Simulation summary

1. RuRh₂Ga₃ (P3̄m1), substitutional gold impurity at the ruthenium site, 25% Au: GGA-PBEsol average DOS within approximately ±0.4 eV of the Fermi level 0.339 states/eV per atom
2. La₂In (Pnma): BEEF-vdW average DOS within approximately ±0.4 eV of the Fermi level 1.265 states/eV per atom
3. TaNbMoP₃ (Amm2), neutral antisite tantalum on the molybdenum sublattice, 30-atom cell: r²SCAN+SOC average DOS within approximately ±0.4 eV of the Fermi level 0.287 states/eV per atom
4. La₂CuGa₄Al₃ (P4̄m2): GGA-PBEsol (remark: doubtful: the average over energy may be far from the value at the Fermi level itself, and can even change the other way) average DOS within approximately ±0.4 eV of the Fermi level 0.318 states/eV per atom
5. LaNi₃GaB (P3̄1m), neutral gallium vacancy defect, 36-atom cell: BEEF-vdW average DOS within approximately ±0.4 eV of the Fermi level 0.579 states/eV per atom
6. LaAu₂Ge₂ (I4/mmm), neutral gold vacancy defect, 25-atom cell: r²SCAN+SOC average DOS within approximately ±0.4 eV of the Fermi level 0.314 states/eV per atom
7. Ag₅In₂Sn (Pmmm), neutral silver vacancy defect (site 3 of 4), 32-atom cell: r²SCAN+SOC (remark: doubtful: the k-mesh, or the interpolation on it, may be too coarse) average DOS within approximately ±0.4 eV of the Fermi level 0.317 states/eV per atom
8. Nb6SnS8 (P-3), I substituting for S (6-fold site), 1 in 16: optB86b-vdW average DOS within approximately ±0.4 eV of the Fermi level 0.345 states/eV per atom
9. Si₄C₃Ge (Amm2), neutral germanium vacancy defect, 32-atom cell: r²SCAN average DOS within approximately ±0.4 eV of the Fermi level 0.103 states/eV per atom
10. Y₂Co₂Zn (P4/mbm): HSE (remark: doubtful: it relaxed to a cell whose proportions differ from the given one's by over 8%) average DOS within approximately ±0.4 eV of the Fermi level 0.539 states/eV per atom
11. Cu₂CdAlTe₄ (Fmm2): GGA-PBEsol average DOS within approximately ±0.4 eV of the Fermi level 0.479 states/eV per atom
12. ScTiGe (P4/nmm): WC average DOS within approximately ±0.4 eV of the Fermi level 0.895 states/eV per atom
13. Ti3Pt (Pm-3n): r²SCAN+SOC average DOS within approximately ±0.4 eV of the Fermi level 1.168 states/eV per atom
14. ordered NbWS₁.₅Se₂.₅ (Pm), substitutional arsenic impurity at the selenium site (site 1 of 5), 1 in 10: HSE06+D3(BJ) average DOS within approximately ±0.4 eV of the Fermi level 0.313 states/eV per atom
15. NbMoW₂ (Imm2): OFR2 average DOS within approximately ±0.4 eV of the Fermi level 0.445 states/eV per atom, mixing energy relative to NbMo₃ and NbW₃ in the Immm structure 10.27 meV atom⁻¹
16. Y₂IrAl₃ (P6₃/mmc), substitutional lanthanum impurity at the yttrium site, 1 in 12: MS-B86bl average DOS within approximately ±0.4 eV of the Fermi level 0.531 states/eV per atom
17. LaPdBi2 (C2/m), Mg substituting for Bi (4-fold site), 1 in 16: HSE average DOS within approximately ±0.4 eV of the Fermi level 0.417 states/eV per atom
18. ordered Mg₀.₅Cd₀.₅TaCu₄ (P4̄m2): OFR2 average DOS within approximately ±0.4 eV of the Fermi level 0.667 states/eV per atom
19. Ca₂Pd₂Cu (Immm), neutral antisite palladium on the copper sublattice, 30-atom cell: HSE average DOS within approximately ±0.4 eV of the Fermi level 0.285 states/eV per atom
20. CoSbS (P2₁/c): GGA-PBEsol (remark: doubtful: the average over energy may be far from the value at the Fermi level itself, and can even change the other way) average DOS within approximately ±0.4 eV of the Fermi level 0.294 states/eV per atom
21. MgSc₃Ni₂ (P4/mmm), substitutional calcium impurity at the magnesium site, 25% Ca: SCAN+rVV10 average DOS within approximately ±0.4 eV of the Fermi level 0.748 states/eV per atom
22. La₂PdNi₄Sb₃ (P4̄m2), neutral antisite nickel on the antimony sublattice (4-fold site), 30-atom cell: GGA-PBEsol average DOS within approximately ±0.4 eV of the Fermi level 0.819 states/eV per atom
23. Ta2Se (P4/nmm), Re substituting for Ta (14-fold site), 1 in 16: DFT-LDA average DOS within approximately ±0.4 eV of the Fermi level 0.619 states/eV per atom
24. ordered Ta₂NbMo₀.₅W₀.₅Co₂ (Amm2): AM05 average DOS within approximately ±0.4 eV of the Fermi level 0.949 states/eV per atom